Simulation summary

With r²SCAN, we obtain for orthorhombic PtAu<sub>2</sub>Ga<sub>6</sub> (space group Immm, No. 71) a gallium 4p occupation number per atom of 2.0 and a DOS-weighted average of E − E<sub>F</sub> over occupied Ga 4p states of -3.97 eV.

Calculations on tetragonal Li2TlPSe4 (space group I-42m) with r2SCAN+rVV10 yield an electron effective mass in the ab plane of 0.94 m_e and a m<sub>e</sub>* along c of 1.6 m_e.